[DFT-r2SCAN] Ag5Al intermetallic [#65], on the lattice of Pt5Al: mean nearest-neighbour distance = 2.735 Å, mean distance between the silver site and the 12 closest atoms = 2.767 Å
[r²SCAN+SOC] CuSnBi intermetallic [#107]: average DOS within approximately ±0.2 eV of the Fermi level = 0.369 states/eV per atom
[r²SCAN0] ordered Si0.75Ge0.25C [#38], at 12 GPa: V/N = 10.5 A^3/atom
[TASK] platinum phosphide (PtP) [#166], -4.5% biaxial strain in the (0001) plane: average DOS within approximately ±0.2 eV of the Fermi level = 0.398 states/eV per atom, average Fermi velocity = 7.768 10⁵ m/s
[DFT-PBEsol] samarium ruthenium germanide (SmRuGe) [#129], on the lattice of SmFeGe: average DOS within approximately ±0.2 eV of the Fermi level = 3.616 states/eV per atom, spin polarization near EF = 86.73 %, maximum local spin moment = 5.629 Bohr magnetons
[DFT-HSE06] GeSn11 [#157]: average DOS within approximately ±0.4 eV of the Fermi level = 0.033 states/eV per atom
[HISS] Cr3Au5 intermetallic [#65], at 4 GPa (remark: not the ground state): calculated band gap = 0.00 eV
[DFT-PBEsol] LaTiZr6 intermetallic [#187]: formation enthalpy = 0.14 eV atom⁻¹
[DFT-PBEsol] MgTaAg6 intermetallic [#123], on the lattice of MgTaPd6: B0 = 226 GPa
[DFT (LDA)] hafnium selenide (HfSe3) [#11], +2% uniaxial strain along [100], other dimensions held: calculated lowest direct band-gap energy E_dir = 0.652 eV
[DFT-PBEsol] Co7Ga3 intermetallic [#12]: formation enthalpy = -0.14 eV atom⁻¹
[DFT-PBEsol] potassium cadmium indium chloride (KCdInCl6) [#149], on the lattice of RbCdInCl6: electron band mass = 0.59 m0